We ran r²SCAN on BaLaBS4 [C2/m] (remark: doubtful) and found that its harmonic average of the effective mass of holes over crystal directions is 1.041 m0.
We ran HSEsol on Mg2PtRhCu4 [I4/mmm, tetragonal] and found that its mean density of states in a window of roughly ±0.2 eV centred on EF is 0.202 states/eV per atom.